Simulation summary

Within HSE06 (partly with r²SCAN force constants) + T-matrix and Boltzmann transport, a substitutional B impurity at the Ga site in indium gallium zinc oxide in R3m (ordered model, charge +2, B relaxed off the site, no free-carrier scattering, 1e20 defects/cm³, averaged over directions) (remark: the same calculation in r2SCAN missed its lab check on dopants that give free carriers; the defect's scattering is probably a little low; the real, disordered material conducts heat much less well) is found to have a phonon heat conductivity at a temperature of 200 K of 23.6 W m⁻¹ K⁻¹, a phonon heat conductivity at a temperature of 400 K of 12.4 W m⁻¹ K⁻¹ and a phonon heat conductivity at a temperature of 600 K of 8.59 W m⁻¹ K⁻¹.